Simulation summary

α-AlF3(01-12) at its sixfold site, reaction Al(NMe3)* + NMe3(g) → Al(NMe3)2* at a top Al atom (originally bonded to 6 F), 1.92 nm² cell by RPBE//r2SCAN+rVV10 (remark: not checked against measurements; a state may be metastable) -> reaction energy of the ligand's uptake 0.46 eV